First-principles data

Q: What does PBE+D3(BJ) give for triclinic TaNbW2S8 (#1)?
A: The V/N is 17.8 A^3/atom.

Task: estimate the GGA-PBE result for monoclinic CoNiGeSi(001) (#11) (thickness t = 5.9 Å).
Answer: work function Φ 4.34 eV

Q: What does GGA-PBE give for the point defect Se_{Cl} (next to 1 Ag and 5 Li) in tetragonal Li4AgCl5 (#139) (x_Se = 10%) (remark: doubtful)?
A: The net μ_spin per cell is 0.918 μB and the maximum atom-resolved spin moment is 0.282 μB.

Task: estimate the r²SCAN result for monoclinic In2GaSb2As(010) (#8) (thickness t = 6.7 Å).
Answer: electron affinity χ 4.38 eV

Q: What does GGA-PBE give for orthorhombic CoMg2Zn2O5 (#44)?
A: The mean interatomic distance between magnesium and its 6 nearest neighbouring atoms is 2.132 Å.

Q: What does LDA give for monoclinic MgCd4ZnSe5S (#6)?
A: The V/N is 25.4 A^3/atom.

Q: What does GGA-PBE give for cubic CsRbPtI6 (#216)?
A: The excess enthalpy over a mechanical mixture of Fm-3m Cs2PtI6 and Fm-3m Rb2PtI6 is 1.089 meV per atom.

Q: What does GGA-PBE give for the point defect Mg_{V}[0] in monoclinic MgV2O6 (magnesium metavanadate) (#12) (supercell size: 27 atoms) (remark: doubtful)?
A: The net μ_spin per cell is 3.001 μB.